Simulation summary

clean 4H-SiC(11-20) after uptake of 0.9 HBr/nm² (1.07 nm² supercell) was studied in r²SCAN+rVV10 (remark: this method missed its lab check on level shifts), where its highest occupied energy level in the top half of the slab with respect to vacuum equals -5.71 eV and its LUMO energy of the top half of the slab with respect to the vacuum level equals -4.69 eV. Within r²SCAN+rVV10, initially bare β-Si3N4(10-10), after adsorbing 6.8 HBr per nm² (1.32 nm² cell) (remark: a rebuilt layer, which a real surface needn't reach) is found to have a highest occupied energy level in the top half of the slab with respect to vacuum of -6.31 eV and a LUMO energy of the top half of the slab with respect to the vacuum level of -2.27 eV. Within HSE06//r²SCAN+rVV10, tetragonal SrTiO$_{3}$(001) with TiO$_{2}$ termination, initially bare, after exchange of 0.8 O/nm², each for 2 Br (1.21 nm² supercell) is found to have a highest occupied energy level in the top half of the slab with respect to vacuum of -7.36 eV and a LUMO energy of the top half of the slab with respect to the vacuum level of -4.24 eV. Within r²SCAN+rVV10, F adsorbed on clean Ge(100)-p(2×2) with tilted dimers, 3.1 atoms/nm² (1.28 nm² supercell) (remark: this method missed its lab check on level shifts) is found to have a highest occupied energy level in the top half of the slab with respect to vacuum of -6.12 eV and a LUMO energy of the top half of the slab with respect to the vacuum level of -5.38 eV.